Simulation summary

Ti5Sn3O (space group P6_3/mcm), spin-orbit: if heavy; the bands' velocities (r2SCAN, with PBEsol's spin-orbit correction); plasma frequency ωp (r²SCAN, with any spin-orbit correction): 2.33 eV